DFT results

1. five-coordinate site of ScF3(100), ligand transfer F* + TiCl4 → Cl* + TiFCl3, which hands Cl to a top Sc atom (originally bonded to 5 F; already with 2 Cl in place of as many F), simulation cell with a 1.62 nm² cross-section parallel to the surface: r2SCAN+rVV10 (remark: other bonds change too) zero-point correction to the reaction energy (from the separated reactants to the separated products) 0.01 eV
2. Si0.5Ge0.5(100) 2×1 with a single Cl bonded to each dimer atom, etch step Cl(g) → Cl (on its neighbour Si), with the surface's Ge-Si parted (the first reaction of Cl• near the Ge-Si dimer bond of (*Si)2(*SiCl)GeCl), near the site: one Si atom starts bonded to Cl at 2.04, Ge at 2.38, Ge at 2.39, Ge at 2.46 Å, 1.22 nm² cell: r2SCAN+rVV10 (remark: a structure isn't fully relaxed; its electronic state is in doubt; one random arrangement of the alloy; without the halogen atom's spin-orbit coupling) zero-point correction to the reaction energy (from the separated reactants to the product) 0.02 eV
3. hydrogenated amorphous silicon carbonitride (SiCN:H) with 21% H (modelled as Si46N32C26H28), reaction Si-H + H2 → Si-H + H2 of one molecule with one Si-H bond, at one 1.49 Å bond picked as typical, with the attacked Si bonded to 1 H, 1 N and 2 C, and the leaving H to 1 Si: r2SCAN+rVV10 (remark: the glass is a bond-switching model; this glass's gap and easiest reactions may be those of defects; an exchange, so it measures only a rearrangement of the glass) zero-point correction to the reaction energy (from the free gas and the empty glass, with the by-product removed to the gas) 0.00 eV
4. amorphous GeSe, reaction Ge-Se + NH3 → Ge-NH2 + H-Se of one molecule with one Ge-Se bond, at one 2.51 Å bond picked for a low product, with the attacked Ge bonded to 3 Se, and the leaving Se to 2 Ge at an angle of 101° to the bond: r2SCAN+rVV10 (remark: a learned potential made the glass; other bonds change too; the attacked bond doesn't fully break) zero-point correction to the reaction energy (from the free gas and the empty glass) 0.00 eV
5. Ir(111) with 8.8 F per nm² on its terrace, etch step *IrF5 + *F → IrF6(g) (the Ir is an adatom, and takes F from the terrace), 1.02 nm² cell: r2SCAN+rVV10 (remark: the open-shell product is less sure) zero-point correction to the reaction energy (to the separated products) 0.00 eV
6. mixed-dimer (2×4) reconstruction of clean InP(001), reaction Si2H6(g) → SiH3* + SiH3* (dissociative adsorption; SiH3 goes to the P atom and SiH3 to the In atom) at the two atoms of one dimer (bare In and bare P), cell cross-section 2.77 nm² parallel to the surface: r2SCAN+rVV10 (remark: the path's product lies well above the lowest) zero-point correction to the reaction energy (from the separated reactants to the product) -0.02 eV
7. germanium (100) surface in the 2×1 reconstruction with one hydrogen atom at each end of every dimer, etch step (*Ge)GeF3 → *GeF + GeF2(g) (GeF2 leaving; once the site has reacted with 2 HF), computational cell spanning 1.28 nm² in the surface plane: r2SCAN+rVV10 (remark: may include the relief of strain in an etched pit) zero-point correction to the reaction energy (to the separated products) -0.06 eV
8. bare anatase TiO2(001) surface, etch step F2(g) → F (on 1 O and 2 Ti) + F (on 1 Ti), with the surface's Ti-O parted (F2 breaking its F-F bond), simulation cell with a 1.28 nm² cross-section parallel to the surface: r2SCAN+rVV10 (remark: the surface is metastable, as it has a lower form) zero-point correction to the reaction energy (from the separated reactants to the product) 0.05 eV
9. 4H-polytype SiC(0001) otherwise covered by H, reaction SiH3CH3(g) → SiH2CH3* + H* (dissociative adsorption) at two neighbouring top atoms (bare Si and bare Si), cell cross-section 0.98 nm² parallel to the surface: r2SCAN+rVV10 (remark: its electronic state is in doubt) zero-point correction to the reaction energy (from the separated reactants to the product) 0.09 eV
10. otherwise clean Ge(001)-2×1, reaction I* + H* → HI(g) (recombinative desorption) at neighbouring atoms of two dimers in one row (Ge-I and Sn-H), 2.56 nm² cell: r2SCAN+rVV10 zero-point correction to the reaction energy (to the separated products) -0.05 eV
11. otherwise unpassivated GaAs(110) surface, reaction Cl* + H* → HCl(g) (recombinative desorption) at two top atoms that face each other across a trough (Ga-Cl and As-H), cell cross-section 1.35 nm² parallel to the surface: r2SCAN+rVV10 zero-point correction to the reaction energy (to the separated products) -0.05 eV
12. InGaZnO4 in the amorphous state, reaction Zn-O + HBr → Zn-Br + H-O of one molecule with one Zn-O bond, representative 1.97 Å Zn–O bond, attacked Zn with 4 O neighbours, leaving O with 1 Zn, 1 Ga, 2 In at 104°, 106°, 112° to the bond: r2SCAN+rVV10 (remark: a learned potential made the glass; other bonds change too; the molecule falls apart with no barrier; includes a lasting rearrangement of the glass) zero-point correction to the reaction energy (from the free gas and the empty glass) 0.19 eV
13. silicon (100) surface in the 2×1 reconstruction with one chlorine atom at each end of every dimer, etch step (*Si)2(*SiCl)SiCl + ClF(g) → (*Si)2SiClF + *SiCl2 (ClF breaking the Si-Si dimer bond), computational cell spanning 1.18 nm² in the surface plane: r2SCAN+rVV10 (remark: the molecule's second half may instead land elsewhere or escape) zero-point correction to the reaction energy (from the separated reactants to the product) 0.07 eV
14. LaAlO3 in the amorphous state, reaction Al-O + HF → Al-F + H-O of one molecule with one Al-O bond, one representative 1.77 Å bond forming angles of 98°, 101° and 139° at O, with 4 O ligands on the attacked Al and 1 Al and 3 La on the leaving O: r2SCAN+rVV10 (remark: a learned potential made the glass; other bonds change too; the molecule falls apart with no barrier; the attacked bond doesn't fully break; includes a lasting rearrangement of the glass) zero-point correction to the reaction energy (from the free gas and the empty glass) 0.11 eV
15. α-cristobalite SiO2(101) with 4.9 single silanols per nm², etch step (*O)SiF3 + HF(g) + NH3(g) → *OH + NH3(g) + SiF4(g) (HF breaking the last Si-O back bond, with NH3 as the proton's relay), 1.63 nm² cell: r2SCAN+rVV10 zero-point correction to the reaction energy (from the separated reactants to the separated products) 0.06 eV
16. clean niobium (110) surface, reaction SiH4 → SiH3* + H* (dissociative adsorption), cell cross-section 1.23 nm² parallel to the surface: r2SCAN+rVV10 zero-point correction to the reaction energy (from the separated reactants to the product) -0.02 eV
17. hydroxylated β-Ga2O3(010), with 5.8 terminal OH and 5.8 bridging OH per nm², reaction O-H* + Ta(NMe2)5 → O-Ta(NMe2)4* + HNMe2 (first ligand exchange), 1.37 nm² cell: r2SCAN+rVV10 (remark: other bonds change too) zero-point correction to the reaction energy (from the separated reactants to the separated products) 0.02 eV
18. W(110)-(2×1)-O surface (0.5 ML, threefold hollow sites), reaction WF6 → WF5* + F* (dissociative adsorption), cell cross-section 1.13 nm² parallel to the surface: r2SCAN+rVV10 (remark: a structure isn't fully relaxed) zero-point correction to the reaction energy (from the separated reactants to the product) -0.01 eV
19. hydroxylated monoclinic ZrO2(-111), with 2.3 terminal OH, 2.3 bridging OH and 2.3 H2O per nm², reaction O-H* + Si2Cl6 → O-Si(SiCl3)Cl2* + HCl (first ligand exchange; SiCl3 = trichlorosilyl), 1.33 nm² cell: r2SCAN+rVV10 (remark: other bonds change too) zero-point correction to the reaction energy (from the separated reactants to the separated products) -0.12 eV
20. In2O3 in the amorphous state, reaction In-O + CH3OH → In-OCH3 + H-O of one molecule with one In-O bond, single representative site, r(In–O) = 2.16 Å, 6 O on the attacked In, 4 In on the leaving O, angles to the bond 100°/110°/127°: r2SCAN+rVV10 (remark: a learned potential made the glass; other bonds change too; the molecule falls apart with no barrier; includes a lasting rearrangement of the glass) zero-point correction to the reaction energy (from the free gas and the empty glass) 0.14 eV
21. amorphous Si3N4 with 4.3 NH2 and 4.3 NH per nm², etch step (*N)SiF3 + HF(g) + HF(g) → *NH + HF(g) + SiF4(g) (HF breaking the last Si-N back bond, with a second HF as the proton's relay; once the site has reacted with 2 HF), bonded neighbors of one Si in the initial state: F (1.58 Å), F (1.58 Å), F (1.58 Å), N (1.67 Å), lateral cell area 1.16 nm²: r2SCAN+rVV10 (remark: its edge-sharing tetrahedra may be unusually reactive; one patch of a glass that a learned potential made; one site of one small amorphous model; the surface is metastable, as it has a lower form) zero-point correction to the reaction energy (from the separated reactants to the separated products) 0.08 eV
22. GeS2 in the amorphous state, reaction Ge-S + HCl → Ge-Cl + H-S of one molecule with one Ge-S bond, attack at the Ge of one GeS4 unit, 2.21 Å bond taken as typical, leaving S shared by 2 Ge with a bridging angle of 98°: r2SCAN+rVV10 (remark: a learned potential made the glass; other bonds change too) zero-point correction to the reaction energy (from the free gas and the empty glass) 0.06 eV
23. HfSiO4 in the amorphous state, reaction Hf-O + HBr → Hf-Br + H-O of one molecule with one Hf-O bond, single representative site, r(Hf–O) = 2.11 Å, 6 O on the attacked Hf, 1 Si + 2 Hf on the leaving O, angles to the bond 92°/135°: r2SCAN+rVV10 (remark: a learned potential made the glass; other bonds change too; the attacked bond doesn't fully break) zero-point correction to the reaction energy (from the free gas and the empty glass) 0.16 eV
24. otherwise H-terminated InN(0001), reaction Cl* + H* → HCl(g) (recombinative desorption) at two neighbouring top atoms (In-Cl and In-H), 0.75 ML H coverage, 1.30 nm² surface cell: r2SCAN+rVV10 zero-point correction to the reaction energy (to the separated products) -0.03 eV
25. LiF(100), ligand transfer F* + HI → I* + HF, which hands I to a top Li atom (originally bonded to 5 F), 1.18 nm² cell: r2SCAN+rVV10 (remark: the ligand ends on another atom) zero-point correction to the reaction energy (from the separated reactants to the separated products) 0.07 eV